Computed values

With HSE06 on r2SCAN+rVV10 geometries, we obtain for a free-standing (100) slab of antipolar orthorhombic (Pbca) Hf0.5Zr0.5O2 with 6 cation layers (indices defined for lattice constants 10.0, 5.2, 5.1 Å, hafnium and zirconium occupying alternate planes, double-sided adsorption with 2 HCl per side in a 27 Å² cell) (remark: not checked against measurements) a surface energy γ (mean of both faces, relative to the crystal and free HCl at 0 K) of -0.14 J/m^2, a total energy referenced to the bulk monoclinic (P21/c) crystal and isolated HCl molecules at T = 0 K of 15.7 meV per cation and a bulk energy difference ΔE, parent phase minus monoclinic (P21/c) phase of 55.4 meV per cation.
Calculations on an isolated slab of 5 cation layers cleaved from bulk Fm-3m fluorite CeO2 parallel to (111) (-2% equibiaxial strain, adsorbate-free) with r2SCAN on r2SCAN+rVV10 geometries (remark: not checked against measurements) yield a surface energy γ (mean of both faces, relative to the equally strained crystal) of 0.73 J/m^2, an energy relative to the bulk cubic (fluorite, Fm-3m) phase without strain of 256.7 meV per cation, an energy of the equally strained crystal that it was cut from relative to the bulk cubic (fluorite, Fm-3m) phase without strain of 32.2 meV per cation and an absolute value of the vacuum-level discontinuity across the film of 0.00 eV.
With one-shot HSE06 on r2SCAN+rVV10 orbitals and geometries, we obtain for a free-standing α-PbO2-type (Pbcn) SnO2(001) slab with 10 cation layers (bare slab, Miller indices for a 4.7 × 5.7 × 5.2 Å cell) (remark: not checked against measurements) a surface energy γ (mean of both faces) of 1.55 J/m^2, an energy with the rutile-structured bulk (P42/mnm) taken as zero of 322.2 meV per cation and a parent-crystal energy referenced to the bulk P42/mnm rutile phase of 59.5 meV per cation.
With LDA on r2SCAN+rVV10 geometries, we obtain for a vacuum-separated ZrO2 (011) slab containing 12 cation planes and constructed from the non-centrosymmetric orthorhombic structure (space group Pca2_1) (polar axis [001], coverage of 3 H2O per 38 Å² on each face, with 1 H⁺ per 38 Å² shifted from the positive face to the negative face) (remark: not checked against measurements) a surface energy γ (mean of both faces, relative to the crystal and free H2O at 0 K) of -0.50 J/m^2 and a total energy referenced to the bulk monoclinic (P21/c) crystal and isolated H2O molecules at T = 0 K of -58.0 meV per cation.
With PBEsol, we obtain for a Co(40-43) slab [P6_3/mmc] (miscut from (10-11), no reconstruction, short first interlayer spacing on the terrace, lowest-energy step-edge termination (PBEsol), minimum coordination number 8 at Co) (remark: not checked against measurements) a surface energy γ of 2.87 J/m^2. In experiments on Co (Fm-3m), the mean surface energy is 2.282 J/m² (high temperature, near melting point).
With RPBE on rescaled PBEsol geometries, we obtain for the (13 11 -1)-oriented surface of Ir [Fm-3m] (unreconstructed (110) vicinal) (remark: not checked against measurements) a surface energy γ of 2.65 J/m^2.
With r2SCAN on r2SCAN+rVV10 geometries, we obtain for a free-standing (001) slab of antipolar orthorhombic (Pbca) HfO2 with 6 cation layers (bare slab, Miller indices for a 10.0 × 5.2 × 5.0 Å cell) (remark: not checked against measurements; it may have no barrier to the lower form; only metastable) a surface energy γ (mean of both faces) of 1.93 J/m^2, a ΔE vs. bulk monoclinic (P21/c) of 565.1 meV per cation and an absolute value of the vacuum-level discontinuity across the film of 0.00 eV.
With LDA on r2SCAN+rVV10 geometries, we obtain for an isolated slab of 6 cation layers cleaved from bulk rutile GeO2 (P42/mnm) along the (101) plane (2 added O per 46 Å² on each face, bound as peroxide, 2×1 supercell) (remark: not checked against measurements) a surface energy γ (mean of both faces, relative to the crystal and free O2 at 0 K) of 2.03 J/m^2, an energy relative to bulk rutile (P42/mnm) and isolated O2 at 0 K of 489.0 meV per cation, an energy to add oxygen from O2 to the adsorbate-free film as peroxide, per added atom (negative if downhill) of 0.124 eV and an absolute value of the vacuum-level discontinuity across the film of 0.00 eV.